First-principles data

- an O vacancy with added 2 F near the interface of orthorhombic Hf0.5Zr0.5O2(100) on amorphous Al2O3, 0.0 Å into the amorphous Al2O3 from interface 1: HSE06 (remark: one site in one model; this method missed its lab check) Fermi contact coupling of 17O at the atom carrying the most spin, charge state +1 -55.3 MHz